Computed values

Calculations on YSc4N5 (Immm) (+3% biaxial strain in the (001) plane) with PBE yield an energy relative to the unstrained cell of 27.11 meV/atom and a mean in-plane stress, positive in tension of 11.71 GPa.

With PBEsol, we obtain for WO3 (Pm-3m) (-1% biaxial strain in the (110) plane) an energy relative to the unstrained cell of 3.951 meV/atom and a mean in-plane stress, positive in tension of -4.658 GPa.

With PET-MAD-S 1.6 (machine-learned potential), we obtain for ordered Sn0.2Si0.8C (I-4m2) (-0.75% biaxial strain in the (100) plane) an energy relative to the unstrained cell of 1.981 meV/atom and a mean in-plane stress, positive in tension of -3.743 GPa.

Calculations on AgAl3 (C2/m) (+1.6% biaxial strain in the (001) plane) with PBEsol yield an energy relative to the unstrained cell of 3.441 meV/atom and a mean in-plane stress, positive in tension of 2.213 GPa.

With rVV10, we obtain for ordered WSe0.5Te1.5 (P3m1) (+2.4% biaxial strain in the (0001) plane) an energy relative to the unstrained cell of 13.29 meV/atom and a mean in-plane stress, positive in tension of 3.398 GPa.

With PBE, we obtain for GaAl2AsSb2 (P3m1) (+1% biaxial strain in the (11-20) plane) an energy relative to the unstrained cell of 1.801 meV/atom and a mean in-plane stress, positive in tension of 1.045 GPa.

With EAM (force field), we obtain for NiFe (R-3m) (-1% uniaxial strain along [0001]) an energy relative to the unstrained cell of 0.947 meV/atom and a uniaxial stress, positive in tension of -2.719 GPa.

With PBEsol, we obtain for MgCdZn2O4 (Cm) (+3% uniaxial strain along [010], other dimensions held) an energy relative to the unstrained cell of 5.711 meV/atom and a uniaxial stress, positive in tension of 4.963 GPa.

With PET-OMat-S (machine-learned potential), we obtain for NbVN2 (Pmm2) (+2.25% biaxial strain in the (001) plane, other dimensions held) an energy relative to the unstrained cell of 24.26 meV/atom and a mean in-plane stress, positive in tension of 16.50 GPa.

With PBE, we obtain for ordered TiTa0.5Nb0.5Ru2 (P4/mmm) (+1% uniaxial strain along [110]) an energy relative to the unstrained cell of 0.663 meV/atom and a uniaxial stress, positive in tension of 1.312 GPa.

Calculations on YAlO3 (R32) (+2.4% uniaxial strain along [1-100], other dimensions held) with MACE-MPA-0 (machine-learned potential) yield an energy relative to the unstrained cell of 6.099 meV/atom and a uniaxial stress, positive in tension of 6.746 GPa.

Calculations on MnZnTe2 (P-4m2) (+1.5% biaxial strain in the (001) plane, other dimensions held) with MACE-MPA-0 (machine-learned potential) yield an energy relative to the unstrained cell of 3.747 meV/atom and a mean in-plane stress, positive in tension of 1.243 GPa.

With MACE-MPA-0 (machine-learned potential), we obtain for Li2TaNbO6 (R-3) (+1.5% uniaxial strain along [11-20]) an energy relative to the unstrained cell of 1.680 meV/atom and a uniaxial stress, positive in tension of 3.258 GPa.

Calculations on L12 FeNi3 (Pm-3m) (-2% biaxial strain in the (001) plane) with CHGNet 0.3.0 (machine-learned potential) yield an energy relative to the unstrained cell of 3.244 meV/atom and a mean in-plane stress, positive in tension of -2.531 GPa.

With GFN1-xTB (tight binding), we obtain for In2Ga3N5 (C2) (-3% uniaxial strain along [010], other dimensions held) an energy relative to the unstrained cell of 5.409 meV/atom and a uniaxial stress, positive in tension of -4.074 GPa.

With PET-OMAD-S (machine-learned potential), we obtain for Pt2InP (Pmn21) (+1% uniaxial strain along [001]) an energy relative to the unstrained cell of 0.647 meV/atom and a uniaxial stress, positive in tension of 1.271 GPa.

Calculations on a sheet of SnSe (+1.2% biaxial strain in its plane) with PBE yield an energy relative to the unstrained cell of 1.698 meV/atom and a mean in-plane stress, positive in tension of 0.550 N/m.

With LDA, we obtain for LiInO2 (P4/nmm) (+0.75% biaxial strain in the (001) plane) an energy relative to the unstrained cell of 0.678 meV/atom and a mean in-plane stress, positive in tension of 1.288 GPa.

With PET-OMat-S (machine-learned potential), we obtain for Ta3Ga2 (P4/mbm) (-1% biaxial strain in the (110) plane) an energy relative to the unstrained cell of 3.642 meV/atom and a mean in-plane stress, positive in tension of -3.541 GPa.

Calculations on Mn3Fe3Ga2 (C2/m) (+0.8% biaxial strain in the (010) plane) with PET-OMat-S (machine-learned potential) yield an energy relative to the unstrained cell of 0.633 meV/atom and a mean in-plane stress, positive in tension of 1.000 GPa.

Calculations on ordered RuGe0.25Si0.75 (R3) (+3% biaxial strain in the (0001) plane) with PET-OMAD-S+D3(BJ) (machine-learned potential) yield an energy relative to the unstrained cell of 27.78 meV/atom and a mean in-plane stress, positive in tension of 11.21 GPa.

Calculations on ZrTaNbVC4 (R3m) (+3% biaxial strain in the (0001) plane) with PET-OMat-S (machine-learned potential) yield an energy relative to the unstrained cell of 29.98 meV/atom and a mean in-plane stress, positive in tension of 13.89 GPa.

Calculations on ordered In0.5Ga0.25Al0.25As (Pmm2) (+1.2% biaxial strain in the (010) plane) with PBEsol yield an energy relative to the unstrained cell of 2.757 meV/atom and a mean in-plane stress, positive in tension of 1.417 GPa.

Calculations on Sr3NbTi2O9 (P4/mmm) (-1.5% biaxial strain in the (001) plane) with PBE yield an energy relative to the unstrained cell of 6.874 meV/atom and a mean in-plane stress, positive in tension of -5.811 GPa.